gas-phase dissociation MgMe(NH2)⁺ → MgMe + NH2⁺
functional: ωB97M-V//ωB97X-D3(BJ)
remark: not checked against measurements
energy of dissociation at 0 K: 6.38 eV

Cu(100), with half a layer of Cl in fourfold hollows (c(2×2)), reaction Cl* + BuSH → SBu* + HCl (BuSH = butanethiol), lateral cell area 1.01 nm², under 10 Pa of gas
functional: transition-state theory on r2SCAN+rVV10
remark: not checked against measurements
Arrhenius activation energy for product desorption into the gas phase at 250 °C: 0.21 eV
log10 A (s⁻¹) for desorption of the gaseous product at 250 °C: 14.2
log10[k_des(product) (s⁻¹)] at 250 °C: 12.2